DFT results

BEEF-vdW on rev-vdW-DF2 geometries gives an ordered monolayer of the carboxylic acid C13H23F3O2 (R-COOH → RCOO* + H*, R = 12,12,12-trifluorododecyl, H* on a surface anion) on clean wurtzite ZnO(10$\bar{1}$0) slab (molecules packed at 2.39 per nm², 2 to a cell) (remark: this kind of calculation missed its lab check; such changes were mostly too negative) a vacuum level shift ΔE$_{vac}$ on coating, excluding band bending of -0.60 eV.